With PBEsol on HSE06 geometries, we obtain for a complex of an Y dopant on an Al site and a N self-interstitial in wurtzite aluminum nitride (charge +1, spin 1, about C1 symmetry, nucleus: N with 1 N at 1.25 Å, 2 Al at 1.88 to 1.95 Å and 1 Y at 2.39 Å, part of the defect, 1.25 Å from the atom with the most spin) an isotropic ¹⁴N hyperfine coupling a of 3.78 MHz, an axial ¹⁴N hyperfine coupling b (A∥ = a + 2b) of -8.61 MHz, a quadrupole coupling eQVzz/h of ¹⁴N of 1.03 MHz and a net spin on the atom (in its Voronoi cell) of 0.643 electrons.
Calculations on a Pd dopant on a Si site in β-silicon nitride (P6$_3$/m) (charge -2, spin 1, about Cs symmetry, nucleus: N with 3 Si at 1.73 to 1.77 Å, 3.11 Å from the atom with the most spin) with r²SCAN on HSE06 geometries (remark: in a test radical the isotropic part was over 25% off the all-electron value) yield an isotropic ¹⁴N hyperfine coupling a of 3.81 MHz and an axial ¹⁴N hyperfine coupling b (A∥ = a + 2b) of 0.64 MHz.
Calculations on a Cu dopant on a B site in cubic BN (boron nitride) (F-43m) (charge +1, spin 3/2, about Td symmetry, nucleus: N with 4 B at 1.55 to 1.57 Å, 3.97 Å from the atom with the most spin, mean of 12 alike) with DD-PBE0 on HSE06 geometries yield an isotropic ¹⁴N hyperfine coupling a of 1.65 MHz, an axial ¹⁴N hyperfine coupling b (A∥ = a + 2b) of 0.80 MHz, a quadrupole coupling eQVzz/h of ¹⁴N of 0.23 MHz and a net spin on the atom (in its Voronoi cell) of 0.035 electrons.
Calculations on a complex of a F dopant on an O site and antisite O on the N sublattice in sinoite (disilicon dinitride oxide) (charge +1, spin 1/2, about C1 symmetry, nucleus: N with 3 Si at 1.71 to 1.74 Å, 1.71 Å from the atom with the most spin) with HSE06 (remark: this charge is never the stable one) yield an isotropic ¹⁴N hyperfine coupling a of 22.3 MHz, an axial ¹⁴N hyperfine coupling b (A∥ = a + 2b) of 2.35 MHz, a quadrupole coupling eQVzz/h of ¹⁴N of -2.24 MHz, a field-gradient asymmetry η of 0.31, a net spin on the atom (in its Voronoi cell) of 0.046 electrons and a net s spin on the atom (in its PAW sphere) of 0.007 electrons.